With r2SCAN+rVV10, we obtain for the reaction PH3(g) → PH2* + H* (dissociative adsorption) at the two atoms of one dimer (bare Ge and bare Ge) on Ge(001)-(2×1):Cl surface, apart from the reacting sites (periodic surface cell, 2.56 nm²) a P-Ge distance at the transition state (a bond that the reaction forms) of 2.34 Å, a H-Ge distance at the transition state (a bond that the reaction forms) of 1.90 Å, a P-H distance at the transition state (a bond that the reaction breaks) of 1.67 Å and a lower bound on the transition state's imaginary frequency of 891 cm-1.